Calculated properties

1. NaMnCl3 (space group R-3, rhombohedral): r2SCAN+U+rVV10 formation enthalpy -1.81 eV per atom [experimental value: formation enthalpy = -214.5 kcal/mol (298 K, solution calorimetry)]
2. Li2MgH4 (space group Cmmm): r2SCAN meta-GGA formation enthalpy -0.34 eV per atom
3. Na5Mn3P4 (space group P-42m): r2SCAN meta-GGA formation enthalpy -0.57 eV per atom
4. P2TeO7 (space group P1, triclinic): r2SCAN meta-GGA formation enthalpy -1.87 eV per atom [experimental value: P2TeO7 (phase not stated): formation enthalpy = -1925.9 kJ/mol (298 K)]
5. B1 AlN: HSE06 hybrid DFT formation enthalpy -1.37 eV per atom [experimental value: AlN (hexagonal, P63mc): formation enthalpy = -318 kJ/mol, or -1.65 eV/atom (298.15 K)]
6. SrSiF6 (space group F-43m, cubic): DFT (PBE) formation enthalpy -3.46 eV per atom
7. Cs2TlSbCl6 (space group R-3, rhombohedral): r2SCAN+rVV10 formation enthalpy -1.65 eV per atom
8. Zr6Ag5 (space group I4/mmm, tetragonal): r2SCAN meta-GGA formation enthalpy -0.08 eV per atom
9. EuBe3Al2O7 (space group R3m): r2SCAN meta-GGA formation enthalpy -3.12 eV per atom
10. YMgCo4 (space group F-43m, cubic): DFT (PBE) formation enthalpy -0.14 eV per atom
11. LiIrGe (space group P4/nmm, tetragonal): r2SCAN meta-GGA formation enthalpy -0.51 eV per atom
12. fluorite-type RhH2: r2SCAN meta-GGA formation enthalpy 0.00 eV per atom
13. Na2CuInF7 (space group Imma): r2SCAN meta-GGA formation enthalpy -2.62 eV per atom
14. Li2Cu3GaSi2 (space group Amm2, orthorhombic): r2SCAN meta-GGA formation enthalpy -0.11 eV per atom
15. TiBO3 (space group C2/c, monoclinic): r2SCAN+U formation enthalpy -2.96 eV per atom
16. Cu2Cr2Ti3Se8 (space group P-3m1, trigonal): r2SCAN+rVV10 formation enthalpy -0.91 eV per atom